1. ZrGe2Si3N8 (Pm): PBE (remark: doubtful: the cell and its end members may not have kept one structure) mixing energy relative to Ge3Si3N8 and Zr3Si3N8 in the Pm structure 39.00 meV atom⁻¹